First-principles data

r2SCAN on HSE06 geometries predicts that Tc on Si's site in beta-Si3N4 (P63/m) (charge +1, spin 1, about Cs symmetry, nucleus: Si with 4 N at 1.71 to 1.75 Å, 2.95 Å from the atom with the most spin) (remark: the isotropic part lacks core polarization) has an isotropic ²⁹Si hyperfine coupling a of -18.1 MHz and an axial ²⁹Si hyperfine coupling b (A∥ = a + 2b) of -1.38 MHz. HSE06 on r2SCAN geometries gives a Zn atom (bonded to 5 O; to 4 O without the defect; 2.46 Å from the defect) at interstitial H (charge -1; as a hydroxyl; nearest metals Zn at 2.5 Å, In at 2.6 Å, In at 2.8 Å, In at 2.9 Å and In at 3.3 Å) in amorphous In-Ga-Zn oxide (In:Ga:Zn = 10:1:1) (remark: such values missed their lab check; a learned potential made the glass; it may ionize in a larger cell; metals trap two of the electrons, and in HSE06 such forms are almost never as stable as charge +1) a quadrupole coupling C_Q of ⁶⁷Zn of -24.8 MHz.